Simulation summary

[RPBE on r2SCAN geometries] PtAl2 (Fm-3m, #225), Al-site Ga (Ga_Al), rich limits from the elemental reference phases or the onset of spontaneous vacancy formation, neglecting secondary compound phases (remark: not checked against measurements): dissolution energy of Ga from bulk Ga (Pt-rich) = -0.87 eV, dissolution energy of Ga from bulk Ga (Al-rich) = 0.44 eV
[DD-PBE0 on r2SCAN geometries] extra Rh atom in low-density amorphous SiO2, net charge 0, mean of per-cell minimum-energy sites (remark: not checked against measurements; the glass is a bond-switching model): insertion energy relative to an isolated Rh atom = -0.44 eV
[RPBE on r2SCAN geometries] W2C (P-31m, #162), C-site Sb (Sb_C), lowest-energy inequivalent site (remark: not checked against measurements): dissolution energy of Sb with bulk Sb and diamond as reference states = 7.40 eV
[optB86b-vdW on r2SCAN geometries] TaN (P-62m, #189), N-site Al (Al_N) (remark: not checked against measurements; may not be converged with the cell's size): E_sol(Al) vs. bulk Al and N2 = 8.83 eV